Simulation summary

Calculations on the band of the C-H stretch of CH2 bonded to C and N (the 2nd highest in wavenumber of 3 such; one mode per cell) at the reacting site after the step O-H* + SiMe3(NC4H8) → O-SiMe2(NC4H8)* + CH4 on a-SiO2 surface at a coverage of 4.1 OH/nm² (in-plane cell area of 1.5 nm²) with r²SCAN+rVV10 (remark: not checked against measurements; one small patch, and a learned potential made the glass; the product may have lower forms) yield an infrared intensity (per cell, field normal to the surface) of 5.5 km/mol.